Computed values

## CH3OH adsorbed on Ru(0001) precovered with 2.5 acac per nm², 1.59 nm² cell, acac: acetylacetonate
rev-vdW-DF2 results
remark: this method missed its lab check on clean surfaces; the clean surface's cell may differ in width
change in adsorption energy from the clean surface (positive if weaker): -0.08 eV

## Ga1 In1 O4 Zn1 (P2/m), complex formed by gallium on the zinc site and a vacancy on the zinc sublattice (Ga_Zn–V_Zn), ordered-cation model, N↑ − N↓ equivalent to 1 μB at q = +2 and 0 μB at q = +1
DD-r2SCAN results
remark: one charge is never the lowest (negative U); such values missed their lab check
vertical emission energy if radiative (electron capture at charge +2): 0.83 eV
vertical photoionization energy (electron release from charge +1): 3.93 eV
vertical emission energy if radiative (hole capture at charge +1): 0.16 eV
vertical photoionization energy (hole release from charge +2): 3.25 eV

## In–As bond oxidation in In(OH)₂(H₂O)-AsH₂ (InAs cluster model) by aqueous H₂O₂, cluster-continuum, 1 added explicit waters, etchant at 1 M, stepwise oxidative path
r2SCAN-D4/SMD//B3LYP-D4 results
remark: this method missed its lab check; includes the metal's uptake of water; the metal may hold too few waters
Gibbs energy of the product complex relative to the separated reactants (25 °C): -265.7 kJ/mol

## non-polar orthorhombic (Pbcn) HfO2 with Al on 9.38% of the cation sites and P on 9.38% of the cation sites, stress-free, one quasi-random Hf26Al3P3O64 cell
DFT (PBEsol) results
remark: not checked against measurements
shortest edge of the pseudocubic cell: 4.874 Å
middle edge of the pseudocubic cell: 5.044 Å
longest edge of the pseudocubic cell: 5.398 Å

## gaseous TeMe(NiPr2), name: (diisopropylamido)(methyl)tellurium
ωB97M-V without VV10//ωB97X-D3(BJ) results
dipole moment: 0.80 D

## wurtzite GaN (P63mc), Sc on Ga's site next to interstitial N, charge +1, spin 1, about Cs symmetry, nucleus: Ga with 4 N at 1.92 to 1.96 Å, 4.51 Å from the atom with the most spin, mean of 2 alike
PBEsol on HSE06 geometries results
quadrupole coupling eQVzz/h of ⁶⁹Ga: -6.61 MHz
net spin on the atom (in its Voronoi cell): 0.005 electrons

## beta-Si3N4 (P63/m), Hf on Si's site next to Mg on Si's site, net spin 1 μB at charge -1 and 0 μB at charge -2
DD-r2SCAN results
remark: such barriers missed their lab check, and real ones can be far lower
Marcus capture barrier (hole capture at charge -2): 0.42 eV

## AlN (P63mc), cleavage through a sheet of Te on N sites in the (10-10) plane, wurtzite structure, 1.62 Te per nm² or 1 per 4 primitive cells of the plane, neutral cell, cut between atomic planes 1.79 Å apart, with Al and N outermost on both sides
r2SCAN+rVV10 on r2SCAN geometries results
remark: not checked against measurements
change in the rigid work of separation per Te atom (from the pure crystal's): -4.97 eV
peak traction (in rigid separation, estimated at r2SCAN's peak opening): 38.8 GPa
relative change in the peak traction (from the pure crystal's, estimated at r2SCAN's peak opening): -14.4 %

## Rh(acac)(CO)₂ adsorbed on the (211) surface of Rh precovered by O at 7.9 per nm², 1.78 nm² cell, acac: acetylacetonate
r2SCAN+rVV10//rev-vdW-DF2 results
remark: the same calculation in rev-vdW-DF2 missed its lab check on clean surfaces; the surface itself rearranges; the slab's lower magnetic state isn't used
adsorption energy (negative if bound): -2.02 eV

## WO₃ in non-crystalline form, reaction W-O + HBr → W-Br + H-O of one molecule with one W-O bond, one typical bond, r = 1.91 Å, θ(W–O–W) = 108°, nearest neighbors of attacked W: 5 O, of leaving O: 2 W
r2SCAN on r2SCAN+rVV10 geometries results
remark: the same calculation in r2SCAN+rVV10 missed its lab check on reaction energies; a learned potential made the glass; its cells are open ones, with large voids; the search is unsure in glasses with a metal; the attacked bond doesn't fully break
reaction energy (from the free gas and the empty glass, negative if favourable): -0.16 eV

## amorphous indium gallium oxide with an atomic In:Ga ratio of 1:5, Ga atom (bonded to 4 O; 3.87 Å from the defect) (the lower in coupling of 2 such) at an O vacancy (charge +2; the missing O was bonded to 3 Ga; nearest metals Ga at 1.8 Å, Ga at 1.9 Å, Ga at 3.3 Å, Ga at 3.5 Å and Ga at 3.6 Å)
HSE06 on r2SCAN geometries results
remark: such values missed their lab check; a learned potential made the glass; includes a lasting rearrangement of the glass
quadrupole coupling C_Q of ⁷¹Ga: -25.4 MHz

## monoclinic ZrO2 (P21/c), F on O's site next to Ga on Zr's site, charge +1, spin 1/2, on the O site with 3 Zr at a mean 2.09 Å, about C1 symmetry, nucleus: Ga with 5 O at 1.90 to 2.12 Å, part of the defect, 2.12 Å from the atom with the most spin
PBEsol on HSE06 geometries results
remark: a lower, rearranged state exists; the sign means little, as η is near 1
quadrupole coupling eQVzz/h of ⁶⁹Ga: 19.9 MHz